First-principles data

Q: What does GGA-PBEsol give for tetragonal K2GeI4 (No. 139)?
A: The shear modulus (Hill average) is 6.51 GPa, the Young's modulus (Hill average) is 17.12 GPa, the elastic constant C11 is 38.44 GPa, the elastic constant C12 is 3.43 GPa and the elastic constant C13 is 6.64 GPa.